Computed values

r²SCAN+rVV10 predicts that Ta3 cluster on Al(111) (best structure from the search, no reaction with the substrate) (remark: this method missed its lab check) has an energy per atom to break the cluster up completely into isolated adatoms on the surface of 1.82 eV, a formation energy per atom relative to the bulk metal of 2.19 eV and a per-atom atomisation energy of the adsorbed cluster into gas-phase atoms, leaving the clean slab of 6.12 eV.

PBEsol + Boltzmann transport with a constant relaxation time gives Mg₂Ni₃P (No. 166) (at the r2SCAN equilibrium geometry) (remark: the same calculation in r2SCAN missed its lab check on Hall coefficients for a constant mean free path; so anisotropic that a polycrystal's value can lie far from the mean) a weak-field ordinary Hall coefficient at 295 K with the magnetic field along the a axis of -1.77 ×10⁻¹⁰ m³/C, an ordinary weak-field Hall coefficient at 295 K with the field along the c axis (negative for electron-like carriers) of -4.70 ×10⁻¹⁰ m³/C and a 295 K ordinary Hall coeff. (low field, avg. over directions, − for electrons, + for holes) of -2.75 ×10⁻¹⁰ m³/C.

HSE gives silicon at an interstitial site in GaN a minimum Si–N interatomic distance in charge state +4 of 1.72 angstrom, a minimum Si–N interatomic distance in charge state +2 of 1.80 angstrom and a minimum Si–N interatomic distance in charge state 0 of 1.64 angstrom.

HSE06//r²SCAN+rVV10 predicts that the removal of one surface atom as GeF4(g) on Si0.5Ge0.5(100), with OH on each dimer's Si and H on its Ge, on alternate sides of the row, after replacing 3.3 OH per nm² by F (1.23 nm² cell) (remark: not checked against measurements; an upper bound; one random arrangement of the alloy) has a lowest-energy removal cost among the sites examined, any ligands taken off the surface of 9.06 eV.

HSE06 on r²SCAN geometries gives the recoil ejection of SiCl from the surface of H/Si(100)-(2×1) (1 H per dimer atom, then H → Cl at 3.4 nm⁻²) (T = 0 K, supercell area 1.18 nm², outward normal recoil of the whole SiCl species, with its Si atom 1.96 Å deeper than the topmost atom and 3 Si–Si bonds to the surface) (remark: the same calculation in r2SCAN missed its lab check on differences between elements' cohesive energies) an unrelaxed removal energy of neutral SiCl (all atoms fixed) of 6.34 eV.

r²SCAN predicts that 1/2[11̄0](111) slip in GaP (No. 216) (glide set) has a slip vector magnitude of 3.855 angstrom.

optB88-vdW//rev-vdW-DF2 predicts that an overlayer of NO on Si-terminated TaSi₂(101̄2) (lateral cell area: 1.53 nm²) (remark: not checked against measurements; the surface itself rearranges; at best metastable in rev-vdW-DF2) has a mean adsorption energy (per adsorbate, negative for favorable adsorption) at a surface density of 5.2 nm⁻² of -2.60 eV, a mean adsorption energy (per adsorbate, negative for favorable adsorption) at a surface density of 6.5 nm⁻² of -2.53 eV and a mean adsorption energy (per adsorbate, negative for favorable adsorption) at a surface density of 9.2 nm⁻² of -2.26 eV.

r²SCAN gives an O atom (bonded to 1 Ga and 3 Zn; 2.65 Å from the defect) at an O vacancy holding one H (charge -1; as H on metal; the missing O was bonded to 2 In and 2 Zn; nearest metals Zn at 1.6 Å, Zn at 2.2 Å, In at 2.3 Å, In at 2.6 Å and Zn at 3.1 Å) in amorphous InGaZnO4 (remark: such values missed their lab check; a learned potential made the glass; it may ionize in a larger cell; metals trap two of the electrons, and in HSE06 such forms are almost never as stable as charge +1; includes a lasting rearrangement of the glass) a ¹⁷O C_Q of 2.60 MHz and a ηQ of 0.21.

HSE predicts that an As dangling bond (backed by one Al, one Ga and one In) with added F near the interface of Al2O3 on As-terminated In0.5Ga0.5As(001) (top interface Al₂O₃/In₀.₅Ga₀.₅As(001) with As termination, no. 1, 1.1 Å on the In₀.₅Ga₀.₅As side) (remark: one site in one model; the site was built around H, so may be tight; a lower structure may be missing; the passivant doesn't stay bonded at the defect; the defect moves or rebonds away from this site; not checked against measurements) has a dissociation energy for release of a free F atom, defect charge q = 0 in both initial and final states of 5.36 eV, a dissociation energy for release of a free F atom, defect charge q = -1 in both initial and final states of 5.19 eV, a F binding energy Eb (free-atom reference, EF at the In₀.₅Ga₀.₅As VBM, positive = bound) of 4.80 eV, a fluorine binding energy referenced to the isolated atom (Fermi energy at the center of the In₀.₅Ga₀.₅As bandgap, positive if favorable) of 5.06 eV and an energy released on binding a free F atom with the Fermi level at the bottom of the In₀.₅Ga₀.₅As conduction band of 5.32 eV.

rev-vdW-DF2 gives an adlayer of CHC on Si-terminated NiSi2(111) (1.15 nm² cell) (remark: not checked against measurements; the surface itself rearranges; at best metastable in rev-vdW-DF2; lies above a mixture of thinner and denser layers in rev-vdW-DF2) a mean formation energy per adsorbate at 11.3 per nm², against CH₄(g) and H₂(g) of 3.90 eV.

r²SCAN+rVV10 gives perovskite SrHfO3 with 1 Y for Hf and 1 Nb for Hf in 8 formula units (lowest arrangement found, stress-free, space group P-1) (remark: not checked against measurements) a Hf effective coordination number of 6, a maximum atomic displacement of Hf relative to its ideal position of 0.00 angstrom, a mean Nb–X distance (X = bonded atom) of 1.998 angstrom, a shortest Nb–ligand distance of 1.946 angstrom, a Nb effective coordination number of 5.9 and a maximum atomic displacement of Nb relative to its ideal position of 0.00 angstrom.

ωB97M-V//PBE0-D3(BJ) gives the gas-phase reaction InCl2(NEt2) → InHCl2 + EtN=CHMe (remark: not checked against measurements) an enthalpy change of the reaction at 298 K of 73.9 kJ mol⁻¹, a Gibbs free energy of reaction at 298 K and 1 bar of 22 kJ mol⁻¹, a Gibbs free energy of reaction at 500 K and 1 bar of -17 kJ mol⁻¹ and a Gibbs free energy of reaction at 700 K and 1 bar of -56 kJ mol⁻¹.

RPBE gives a regular Zn-O bond near the interface of amorphous HfO2 on amorphous InGaZn4O7 (1.9 Å into the amorphous InGaZn4O7 from interface 2, total charge 0, reaction: Zn-O + H2 → Zn-H + H-O) (remark: one path at one site in one model; may include a change elsewhere in the stack; not checked against measurements) a relative energy of the initial state (zero: separated neutral site and H₂ gas molecule) of 0.57 eV, a transition-state energy relative to the isolated neutral site and gas-phase H₂ of 1.36 eV and an EFS relative to neutral site + H₂(g) of 1.10 eV.

harmonic transition-state theory on r²SCAN+rVV10//rev-vdW-DF2 predicts that the reaction CF2O* → CF2* + O* on Ir(111) (remark: the same calculation in rev-vdW-DF2 missed its lab check on barriers) has a 200 °C forward rate constant, log10(k/s⁻¹) of 4.3, a 300 °C forward rate constant, log10(k/s⁻¹) of 5.9, a 400 °C forward rate constant, log10(k/s⁻¹) of 7.0, a log10 of the reverse reaction rate per site in s⁻¹ at unit coverages and 300 °C of 5.7 and a base-10 logarithm of the reactive sticking coefficient at 300 °C of -5.1.

r²SCAN-D4//ωB97X-D3(BJ) gives the gas-phase dissociative electron attachment e⁻ + PdO → Pd + O⁻ (remark: not checked against measurements) a thermodynamic threshold (T = 0 K) of 1.48 eV.

harmonic transition-state theory on r²SCAN+rVV10//rev-vdW-DF2 gives the decomposition of SiH₂Cl₂* to SiH₂Cl* + Cl* on the Co/Si termination of CoSi(100) in the presence of preadsorbed cobalt (20.5 atoms/nm²) (lateral cell area: 1.17 nm²) (remark: the same calculation in rev-vdW-DF2 missed its lab check on clean surfaces' barriers; the energy of spin polarization is rev-vdW-DF2's; an adsorbed state may be short-lived; the saddle is mainly another motion than the bond's breaking; the slab's lower magnetic state isn't used; further bonds break past the saddle) a log10 of the reverse reaction rate per site in s⁻¹ at unit coverages and 300 °C of -14.2.